DFT results

GaAs incorporating 25% AlAs and 10^18.35 beryllium atoms per cm³, grown at 400 °C with anion share 1 under a hydrogen pressure of 10^−1 bar and subsequently heat-treated at 400 °C | VASP (PBEsol) (remark: in holes, at the solubility limit) | log10 of the maximum achievable doping in cm⁻³ 19.62
germanium alloyed with 50% silicon and grown at 720 °C with 10^20.11 gallium atoms per cubic centimeter | VASP (PBEsol with hybrid band edges) (remark: in holes, at the solubility limit) | log10 of the maximum achievable doping in cm⁻³ 19.92